DFT results

At the r²SCAN level, an O atom (bonded to 1 In and 2 Ga; 2.80 Å from the defect) at interstitial H (charge -1; as H on metal; nearest metals Zn at 1.7 Å, In at 1.8 Å, Ga at 2.9 Å, Zn at 3.0 Å and In at 3.2 Å) in am-InGaZnO4 (remark: not checked against measurements; a learned potential made the glass; usually not the lowest form at this charge; includes a lasting rearrangement of the glass; without the cell's charged background, about 0.2 eV higher per unit of positive charge; with the core hole its sign may differ) shows an initial-state O 1s core-level shift (CLS) from the mean O binding energy in the defect-free film of 0.10 eV and a change in the atom's initial-state O 1s binding energy on introducing the defect of -0.02 eV.